Relaxed structures from a DFT study of SiH2I2 adsorbed on Si-terminated C54-TiSi2(111) precovered with 10.3 Cl per nm²

They can include metastable forms and reference structures, such as a clean host or a free molecule. Learned potentials proposed many of the starting structures, and made any amorphous part.

A slab (Cl14H2I2Si49Ti24), relaxed in rev-vdW-DF2 with the first 30 atoms held:
91
Lattice="11.8869 0 0 -3.2621 11.4608 0 0 0 27.5" pbc="T T F"
Si 0.07 2.651 6
Si 6.014 2.651 6
Si 2.945 6.471 6
Si 8.889 6.471 6
Si -0.123 10.292 6
Si 5.82 10.292 6
Si 3.042 1.896 6.934
Si 8.986 1.896 6.934
Si -0.026 5.716 6.934
Si 5.917 5.716 6.934
Si 2.849 9.536 6.934
Si 8.792 9.536 6.934
Ti 5.072 0.384 7.256
Ti 11.016 0.384 7.256
Ti 2.004 4.204 7.256
Ti 7.947 4.204 7.256
Ti -1.065 8.024 7.256
Ti 4.879 8.024 7.256
Ti -0.968 3.448 8.19
Ti 4.975 3.448 8.19
Ti 1.907 7.269 8.19
Ti 7.85 7.269 8.19
Ti -1.162 11.089 8.19
Ti 4.782 11.089 8.19
Si 1.062 1.936 8.512
Si 7.005 1.936 8.512
Si 3.937 5.757 8.512
Si 9.88 5.757 8.512
Si 0.868 9.577 8.512
Si 6.812 9.577 8.512
Si 9.921 1.186 9.442
Si 0.966 5.014 9.41
Si 6.898 5.004 9.437
Si -2.126 8.845 9.433
Si 3.813 8.835 9.443
Si 3.985 1.215 9.465
Si 8.898 3.436 9.714
Si 2.93 3.468 9.703
Si -0.161 7.256 9.659
Si 5.781 7.258 9.694
Si 2.706 11.114 9.681
Si 8.623 11.095 9.698
Si -0.023 2.67 10.556
Si 8.859 6.519 10.649
Si -0.27 10.322 10.557
Si 6.005 2.712 10.726
Si 5.702 10.311 10.734
Si 2.867 6.55 10.767
Ti 7.703 8.741 10.95
Ti -1.036 4.982 10.974
Ti 4.853 5.027 11.029
Ti 1.749 8.838 11.029
Ti 2.009 1.167 11.222
Ti 8 1.175 11.186
Ti 4.869 0.41 11.865
Ti 1.839 4.182 11.896
Ti 7.965 4.165 11.934
Si 6.851 6.357 11.945
Ti -1.188 8.008 11.884
Ti 4.779 8.035 11.917
Ti 10.901 0.368 11.965
Si 3.986 2.81 12.052
Si 0.807 6.523 12.061
Si -2.325 10.22 12.101
Si 3.581 10.344 12.071
Si 10.074 2.766 12.231
Si 0.444 2.361 13.108
Si 0.404 9.563 13.159
Si 9.662 5.524 13.3
Cl 6.876 8.119 13.312
Si 4.234 5.265 13.385
Si 6.473 1.523 13.542
Cl 3.076 0.291 13.566
Si 8.852 0.691 13.636
Cl 1.437 5.491 13.972
Cl 7.088 3.577 14.129
Cl -2.094 7.567 14.137
Cl 8.48 10.734 14.073
Cl 3.962 7.27 14.222
Cl 4.745 10.192 14.309
Cl 10.31 4.679 15.12
Cl 1.03 9.163 15.112
Cl 0.897 2.287 15.164
Cl 4.184 4.267 15.214
Cl 5.916 0.954 15.497
Cl 9.404 1.373 15.514
H 7.34 6.118 15.478
Si 7.564 6.394 16.923
H 8.962 6.805 17.201
I 6.098 8.272 17.525
I 7.072 4.34 18.155

A slab (Cl14H2I2Si49Ti24), relaxed in rev-vdW-DF2 with the first 30 atoms held:
91
Lattice="11.8869 0 0 -3.2621 11.4608 0 0 0 27.5" pbc="T T F"
Si 0.07 2.651 6
Si 6.014 2.651 6
Si 2.945 6.471 6
Si 8.889 6.471 6
Si -0.123 10.292 6
Si 5.82 10.292 6
Si 3.042 1.896 6.934
Si 8.986 1.896 6.934
Si -0.026 5.716 6.934
Si 5.917 5.716 6.934
Si 2.849 9.536 6.934
Si 8.792 9.536 6.934
Ti 5.072 0.384 7.256
Ti 11.016 0.384 7.256
Ti 2.004 4.204 7.256
Ti 7.947 4.204 7.256
Ti -1.065 8.024 7.256
Ti 4.879 8.024 7.256
Ti -0.968 3.448 8.19
Ti 4.975 3.448 8.19
Ti 1.907 7.269 8.19
Ti 7.85 7.269 8.19
Ti -1.162 11.089 8.19
Ti 4.782 11.089 8.19
Si 1.062 1.936 8.512
Si 7.005 1.936 8.512
Si 3.937 5.757 8.512
Si 9.88 5.757 8.512
Si 0.868 9.577 8.512
Si 6.812 9.577 8.512
Si 3.939 1.236 9.445
Si 9.943 1.187 9.429
Si 0.964 5.017 9.407
Si 6.893 5.011 9.438
Si -2.134 8.83 9.423
Si 3.799 8.835 9.432
Si 8.908 3.438 9.714
Si 2.93 3.495 9.703
Si -0.157 7.248 9.651
Si 5.771 7.275 9.72
Si 2.649 11.146 9.662
Si 8.636 11.09 9.684
Si -0.016 2.669 10.56
Si 8.848 6.487 10.646
Si -0.274 10.31 10.552
Si 5.997 2.74 10.684
Si 5.786 10.336 10.711
Si 2.913 6.576 10.823
Ti -1.023 4.976 10.977
Ti 4.853 4.998 11.034
Ti 7.715 8.722 10.953
Ti 1.746 8.836 11.012
Ti 7.977 1.182 11.097
Ti 2.002 1.138 11.211
Ti 10.942 0.368 11.947
Ti 1.849 4.176 11.909
Ti 7.966 4.153 11.933
Si 6.833 6.331 11.948
Ti -1.2 7.968 11.872
Si 3.641 10.334 11.869
Ti 4.84 0.336 12.03
Si 3.982 2.761 12.024
Ti 4.848 8.089 12.01
Si 0.828 6.53 12.062
Si -2.316 10.187 12.085
Si 10.066 2.745 12.232
Si 6.754 1.768 13.148
Si 0.443 2.383 13.113
Si 0.377 9.477 13.15
Si 9.671 5.473 13.294
Cl 6.961 8.063 13.328
Si 4.267 5.132 13.401
Cl 2.869 0.283 13.499
Si 8.963 0.582 13.494
Cl 1.439 5.528 13.982
Cl 4.705 10.005 14.049
Cl -2.06 7.508 14.146
Cl 8.508 10.698 14.052
Cl 7.124 3.555 14.255
Cl 4.121 7.088 14.333
Cl 5.696 0.637 14.632
Cl 10.289 4.607 15.12
Cl 0.92 9.151 15.145
Cl 0.81 2.254 15.187
Cl 4.088 4.006 15.157
Cl 9.189 1.163 15.484
H 7.361 6.148 15.532
Si 7.593 6.526 16.952
H 9.037 6.636 17.275
I 6.577 8.737 17.288
I 6.595 4.779 18.345

A slab (Cl14H2I2Si49Ti24), relaxed in rev-vdW-DF2 with the first 30 atoms held:
91
Lattice="11.8869 0 0 -3.2621 11.4608 0 0 0 27.5" pbc="T T F"
Si 0.07 2.651 6
Si 6.014 2.651 6
Si 2.945 6.471 6
Si 8.889 6.471 6
Si -0.123 10.292 6
Si 5.82 10.292 6
Si 3.042 1.896 6.934
Si 8.986 1.896 6.934
Si -0.026 5.716 6.934
Si 5.917 5.716 6.934
Si 2.849 9.536 6.934
Si 8.792 9.536 6.934
Ti 5.072 0.384 7.256
Ti 11.016 0.384 7.256
Ti 2.004 4.204 7.256
Ti 7.947 4.204 7.256
Ti -1.065 8.024 7.256
Ti 4.879 8.024 7.256
Ti -0.968 3.448 8.19
Ti 4.975 3.448 8.19
Ti 1.907 7.269 8.19
Ti 7.85 7.269 8.19
Ti -1.162 11.089 8.19
Ti 4.782 11.089 8.19
Si 1.062 1.936 8.512
Si 7.005 1.936 8.512
Si 3.937 5.757 8.512
Si 9.88 5.757 8.512
Si 0.868 9.577 8.512
Si 6.812 9.577 8.512
Si 3.939 1.237 9.445
Si 9.945 1.187 9.428
Si 0.964 5.017 9.408
Si 6.893 5.011 9.439
Si -2.136 8.83 9.423
Si 3.799 8.833 9.433
Si 8.908 3.437 9.712
Si 2.932 3.496 9.704
Si -0.159 7.248 9.651
Si 5.772 7.275 9.721
Si 2.646 11.148 9.659
Si 8.637 11.09 9.683
Si -0.015 2.67 10.558
Si 8.847 6.486 10.645
Si -0.275 10.311 10.551
Si 5.995 2.738 10.687
Si 5.794 10.334 10.713
Si 2.912 6.576 10.824
Ti -1.024 4.975 10.976
Ti 4.853 4.999 11.037
Ti 7.717 8.719 10.96
Ti 1.744 8.835 11.012
Ti 7.981 1.181 11.092
Ti 2.001 1.139 11.212
Si 3.643 10.334 11.849
Ti 10.943 0.367 11.945
Ti 1.848 4.176 11.909
Ti 7.969 4.154 11.929
Ti -1.203 7.968 11.873
Ti 4.843 0.337 12.03
Si 3.979 2.764 12.028
Si 6.833 6.33 11.95
Ti 4.849 8.089 12.01
Si 0.825 6.529 12.061
Si -2.314 10.187 12.085
Si 10.063 2.743 12.227
Si 6.772 1.776 13.137
Si 0.437 2.384 13.108
Si 0.374 9.479 13.148
Si 9.67 5.477 13.299
Si 4.258 5.14 13.403
Cl 6.953 8.043 13.35
Cl 2.865 0.286 13.498
Si 8.96 0.568 13.492
Cl 1.431 5.521 13.983
Cl -2.064 7.509 14.145
Cl 4.73 10.016 14.072
Cl 8.508 10.702 14.056
Cl 7.123 3.559 14.259
Cl 4.088 7.107 14.323
Cl 5.692 0.63 14.592
Cl 10.274 4.617 15.126
Cl 0.925 9.155 15.137
Cl 0.803 2.265 15.185
Cl 4.091 4.023 15.169
Cl 9.201 1.183 15.471
H 6.507 1.89 17.395
I 3.432 0.925 17.744
I 3.586 10.188 18.025
Si 5.819 0.938 18.308
H 5.964 1.336 19.731

A slab (Cl14Si48Ti24), relaxed in rev-vdW-DF2 with the first 30 atoms held:
86
Lattice="11.8869 0 0 -3.2621 11.4608 0 0 0 27.5" pbc="T T F"
Si 0.07 2.651 6
Si 6.014 2.651 6
Si 2.945 6.471 6
Si 8.889 6.471 6
Si -0.123 10.292 6
Si 5.82 10.292 6
Si 3.042 1.896 6.934
Si 8.986 1.896 6.934
Si -0.026 5.716 6.934
Si 5.917 5.716 6.934
Si 2.849 9.536 6.934
Si 8.792 9.536 6.934
Ti 5.072 0.384 7.256
Ti 11.016 0.384 7.256
Ti 2.004 4.204 7.256
Ti 7.947 4.204 7.256
Ti -1.065 8.024 7.256
Ti 4.879 8.024 7.256
Ti -0.968 3.448 8.19
Ti 4.975 3.448 8.19
Ti 1.907 7.269 8.19
Ti 7.85 7.269 8.19
Ti -1.162 11.089 8.19
Ti 4.782 11.089 8.19
Si 1.062 1.936 8.512
Si 7.005 1.936 8.512
Si 3.937 5.757 8.512
Si 9.88 5.757 8.512
Si 0.868 9.577 8.512
Si 6.812 9.577 8.512
Si 9.92 1.187 9.442
Si 0.966 5.015 9.41
Si 6.897 5.003 9.438
Si -2.127 8.846 9.433
Si 3.813 8.835 9.444
Si 3.986 1.215 9.464
Si 8.899 3.436 9.715
Si 2.93 3.468 9.701
Si -0.162 7.257 9.66
Si 5.781 7.258 9.694
Si 2.706 11.114 9.682
Si 8.623 11.095 9.697
Si -0.023 2.67 10.555
Si 8.859 6.518 10.648
Si -0.27 10.322 10.556
Si 6.007 2.714 10.725
Si 5.705 10.31 10.735
Si 2.867 6.551 10.767
Ti -1.036 4.982 10.974
Ti 4.852 5.027 11.029
Ti 7.704 8.739 10.952
Ti 1.746 8.837 11.03
Ti 2.009 1.167 11.221
Ti 8.001 1.174 11.195
Ti 4.87 0.411 11.867
Ti 1.838 4.183 11.894
Ti 7.969 4.166 11.936
Si 6.85 6.355 11.942
Ti -1.191 8.007 11.885
Ti 4.78 8.035 11.918
Ti 10.902 0.369 11.962
Si 3.986 2.811 12.05
Si 0.805 6.523 12.06
Si -2.324 10.221 12.098
Si 3.581 10.343 12.06
Si 10.075 2.766 12.231
Si 0.445 2.363 13.106
Si 0.398 9.564 13.158
Si 9.665 5.529 13.306
Cl 6.874 8.109 13.318
Si 4.229 5.264 13.383
Si 6.48 1.539 13.537
Cl 3.075 0.294 13.563
Si 8.851 0.683 13.641
Cl 1.44 5.492 13.969
Cl 7.093 3.595 14.138
Cl -2.105 7.569 14.138
Cl 8.482 10.739 14.069
Cl 3.964 7.271 14.228
Cl 4.78 10.199 14.344
Cl 10.318 4.693 15.118
Cl 1.024 9.168 15.111
Cl 0.902 2.289 15.161
Cl 4.171 4.253 15.206
Cl 5.918 0.959 15.486
Cl 9.416 1.401 15.501
